First-principles data

Formula & Space group & Case & measured & Functional & Remark & Formation energy [eV per atom] \\
\hline
rhombohedral As2 B1 In1 & #160 & - & - & DFT-PBEsol & - & 0.25 \\
W2V2STe7 & P3m1 & - & - & rev-vdW-DF2 & - & -0.26 \\
AuAlO2 & Pna21 & - & - & LAK & doubtful: it includes the strain energy of another functional's geometry & -2.00 \\
Sr4Cr2C & I41/amd & - & - & MS-PBEl & not the ground state; doubtful: it includes the strain energy of another functional's geometry & 0.61 \\
tetragonal MnAu4CuGa2 intermetallic & #123 & - & - & DFT (LDA) & not the ground state & -0.06 \\
orthorhombic Ni2Zn intermetallic & #71 & - & - & DFT (r2SCAN) & - & -0.10 \\
trigonal lanthanum lithium cadmium arsenide (LaLiCdAs2) & #156 & - & - & vdW-DF2 & - & -0.94 \\
Ru3Ir2NiAl2 & P4/mmm & - & - & hybrid DFT (HSE06) & doubtful: it includes the strain energy of another functional's geometry & -0.34 \\
tetragonal chromium nitride (CrN) & #139 & - & CrN (fcc, Fm-3m): formation enthalpy = -123.5 kJ/mol (298 K) & DFT (r2SCAN) & - & -0.83 \\
monoclinic vanadium molybdenum iron arsenide (VMoFe2As4) & #6 & - & - & hybrid DFT (HSE06) & - & -0.32 \\
PtNi3Ge2 & P4mm & - & - & DFT (LDA) & - & -0.37 \\
monoclinic radium strontium aluminum arsenide (Ra2SrAl2As4) & #12 & - & - & DFT (r2SCAN) & - & -1.10 \\
Ti2W3Ni & C2 & - & - & hybrid DFT (HSE06) & - & 0.23 \\
monoclinic I3 Ni3 Sb1 & #6 & - & - & DFT (r2SCAN) & - & -0.08 \\
tetragonal copper indium gallium sulfide (Cu2InGaS4) & #121 & - & - & hybrid DFT (HSE06) & - & -0.67 \\
FrRb2TaTe4 & P-42c & P222 order with 33% unlike pairs & - & optPBE-vdW & doubtful: it includes the strain energy of another functional's geometry & -0.82 \\